DFT results

Formula & Symmetry & Case & Method & Result \\
\hline
W$_{2}$TaAl$_{2}$LiN$_{6}$ & C222$_{1}$ & (130)-oriented surface & r2SCAN meta-GGA & surface energy per unit area 2.65 J/m^2 \\
Sr$_{8}$O$_{9}$ & R-3m & (01-15)-oriented surface & r2SCAN meta-GGA & surface energy per unit area 0.85 J/m^2 \\
ZnGaPS & R3m & - & r2SCAN meta-GGA & G 47 GPa; E-modulus 118 GPa \\
Th$_{3}$Te & P4/nmm & - & r2SCAN meta-GGA & surface energy weighted by Wulff facet area fractions 0.50 J/m^2; percentage of total facet area from the dominant form in the equilibrium morphology 63 %; flatness of the crystal's equilibrium form 3.34; elongation of the Wulff polyhedron 1; degree of sphericity of the equilibrium crystal habit 0.71; nanoparticle formation energy (size 5 nm) -0.335 eV per atom \\
BaNd2Ir2H12Te & P-3m1 & - & r2SCAN meta-GGA & ρ 6.81 g/cm3; decomposition energy (negative if stable) -10 meV/atom \\
vanadium disulfide & P-62c & - & r²SCAN+rVV10 & maximum local magnetic moment 0.92 Bohr magnetons; saturation magnetisation μ_0M_s 0.00 T; FM stabilisation energy against the most favourable competing order -2 meV per magnetic atom \\
CdZn$_{3}$OHSe$_{3}$Cl & P2$_{1}$/m & - & HSE06+D3 & computed band-gap energy 2.54 eV \\
NiFe$_{3}$Si$_{4}$ & R3 & - & r2SCAN meta-GGA & ρ 6.50 g/cm3; decomposition energy (negative if stable) -10 meV/atom; atomisation energy per atom 5.01 eV per atom; density of states at the Fermi energy 0.19 per eV per atom \\